{"compound": "amorphous SiO₂ with a surface OH density of 4.1 nm⁻²", "system": "band of the O-H stretch of weakly hydrogen-bonded OH bonded to Hf and Si (one mode per cell) at the reacting site after the step O-H* + O-Hf(OH)3* → (O)2Hf(OH)2* + H2O (earlier: HfCl4 binds at O-H and loses Cl as HCl, then H2O replaces the grafted group's Cl with OH, releasing HCl (three times)), 1.5 nm² cell", "method": "DFT-PBEsol", "remark": "not checked against measurements; one small patch, and a learned potential made the glass; the product may have lower forms; rough, from few k-points", "infrared intensity (per cell, summed over both in-plane directions) [km/mol]": 340}
{"compound": "(2×1) reconstruction of clean Si(001)", "system": "band of the antisymmetric Si-C stretch of C bonded to four Si (mixed with the rock of SiH3 bonded to C; one mode per cell) at the reacting site after the step SiH4(g) → SiH3* + H* (at the two atoms of one dimer (bare Si and bare C)), 2.4 nm² cell", "method": "rev-vdW-DF2", "remark": "not checked against measurements; another conformer than in r2SCAN+rVV10; the product may have lower forms", "infrared intensity (per cell, field normal to the surface) [km/mol]": 0.0}
{"compound": "hydroxylated monoclinic HfO2(-111), with 2.3 terminal OH and 2.3 bridging OH per nm²", "system": "band of the symmetric C-H stretch of CH2 bonded to C and Si (one mode per cell) at the reacting site after the step O-H* + Si(nPr)Cl3 → O-Si(nPr)Cl2* + HCl, 1.3 nm² cell", "method": "r²SCAN+rVV10", "remark": "not checked against measurements; the product may have lower forms", "infrared intensity (per cell, field normal to the surface) [km/mol]": 0.0}
{"compound": "amorphous InGaZnO₄ with a surface OH density of 6.9 nm⁻²", "system": "band of the Ga-O stretch of O bonded to Ga and Mo (mixed with the Mo-O stretch of O bonded to Ga and Mo; one mode per cell) at the reacting site before the step O-MoO2Cl* + H2O → O-MoO2(OH)* + HCl (earlier: MoO2Cl2 binds at O-H and loses Cl as HCl), 1.2 nm² cell", "method": "rev-vdW-DF2", "remark": "not checked against measurements; one small patch, and a learned potential made the glass; less sure, as it couples to atoms that were held", "infrared intensity (per cell, field normal to the surface) [km/mol]": 6.6}
{"compound": "β-Si₃N₄(0001) with OH and NH coverages of 6.0 and 6.0 nm⁻²", "system": "band of the O-H stretch of hydrogen-bonded OH bonded to Si (one mode per cell) at the reacting site after the step O-H* + HfCl4 → O-HfCl3* + HCl, 1.5 nm² cell", "method": "HSE06-D3(BJ)", "remark": "not checked against measurements; the product may have lower forms", "infrared intensity (per cell, field normal to the surface) [km/mol]": 0.5}
{"compound": "Ru(0001), with a quarter layer of O in hcp hollows (2×2)", "system": "band of the in-plane vibration of H bonded to three Ru (the higher in wavenumber of 2 such; one mode per cell) at the reacting site after the step MeOH → OMe* + H* (MeOH dissociates at a bond to H), 1.0 nm² cell", "method": "r²SCAN+rVV10", "remark": "not checked against measurements; the product may have lower forms", "infrared intensity (per cell, field normal to the surface) [km/mol]": 0.8}